{"formula": "orthorhombic PbIn2S4(001) surface", "sg": "Pnma", "xc": "r2SCAN+rVV10", "surface energy γ [J m-2]": 0.59}
{"formula": "MgZnSnO4", "sg": "P4322", "case": "(001) surface", "xc": "r2SCAN", "remark": "may be polar", "surface energy γ [J m-2]": 1.82}
{"formula": "Y12Bi3NbO28", "sg": "C2/m", "case": "(30-1) surface", "xc": "r2SCAN", "surface energy γ [J m-2]": 0.85}
{"formula": "monoclinic Sc4V23PtGe24(11-1) surface", "sg": "C2", "xc": "r2SCAN", "surface energy γ [J m-2]": 1.73}
{"formula": "tetragonal EuZnSn3(112) surface", "sg": "I4mm", "xc": "r2SCAN+rVV10", "surface energy γ [J m-2]": 0.57}
{"formula": "orthorhombic Hf3Ni2Si3(131) surface", "sg": "Cmcm", "case": "no spin", "xc": "LDA", "surface energy γ [J m-2]": 2.37}
{"formula": "marcasite-type ruthenium diantimonide(001) surface", "xc": "r2SCAN", "surface energy γ [J m-2]": 1.31}
{"formula": "orthorhombic Cs3AuSn4(010) surface", "sg": "Pmmn", "xc": "r2SCAN", "surface energy γ [J m-2]": 0.18}
{"formula": "rhombohedral HgZnS2(01-18) surface", "sg": "R3m", "xc": "r2SCAN", "surface energy γ [J m-2]": 0.34}
{"formula": "tetragonal Sr8InAl11O24Se2(111) surface", "sg": "P-4", "xc": "r2SCAN", "remark": "may be polar", "surface energy γ [J m-2]": 1.28}
{"formula": "monoclinic Ni(NO3)2·2H2O(111) surface", "sg": "P21/c", "xc": "r2SCAN+U+rVV10", "surface energy γ [J m-2]": 0.38}
{"formula": "tetragonal LaNbN2(101) surface", "sg": "P4/nmm", "xc": "r2SCAN", "surface energy γ [J m-2]": 0.89}
{"formula": "Ba2YAg5S6", "sg": "C2/m", "case": "(20-1) surface", "xc": "r2SCAN", "surface energy γ [J m-2]": 0.55}
{"formula": "Ti4GaN2", "sg": "P63/mmc", "case": "(0001) surface", "xc": "r2SCAN", "surface energy γ [J m-2]": 2.19}
{"formula": "orthorhombic La3ZnO(130) surface", "sg": "Cmcm", "xc": "r2SCAN+rVV10", "surface energy γ [J m-2]": 0.94}
{"formula": "cubic HfZrTc2(211) surface", "sg": "Fm-3m", "xc": "r2SCAN", "surface energy γ [J m-2]": 2.63}